First-principles data

Compound & Symmetry & System & Functional & Calculated E_LUMO − E_HOMO [eV] \\
\hline
In3GaTe2Se2 & P3m1 & Bi substituting for Te (site 1 of 2), 1 in 8 & HSE06 & 0.000 \\